r²SCAN+rVV10 predicts that a free-standing (100) film of 6 cation layers cut from polar orthorhombic (Pca21) Hf0.5Zr0.5O2 (polar axis c, Hf and Zr in alternate planes, with 3 H2O taken up on each face per 26 Å² cell) (remark: not checked against measurements; some molecules are loosely bound and turn easily; sensitive to the arrangement of H; the k-mesh can miss a band edge) has an electron affinity (from the bulk band edge, polarization's positive face) of 0.77 eV and an electron affinity (from the bulk band edge, polarization's negative face) of 2.07 eV.

r²SCAN+rVV10 predicts that a freestanding (101)-oriented tetragonal ZrO2 (P42/nmc) thin film with a thickness of 5 cation layers (clean surfaces, biaxial strain ε = -3%, indices of the 3.6 × 3.6 × 5.2 Å bulk cell) (remark: not checked against measurements; the k-mesh can miss a band edge) has an electron affinity (from the bulk band edge, mean of both faces) of 3.09 eV.

HSE06 on r²SCAN+rVV10 geometries predicts that an unsupported 3-cation-layer HfO2 (110) slab cleaved from the cubic Fm-3m phase (clean slab with symmetry constraints) (remark: not checked against measurements; keeps its phase only while its symmetry is held; the k-mesh can miss a band edge) has an electron affinity (from the bulk band edge, mean of both faces) of 0.89 eV.